tetragonal Sr₂Sb₂Te(101) surface [I4/mmm], thickness t = 4.2 Å | r²SCAN | CBM depth below vacuum 2.76 eV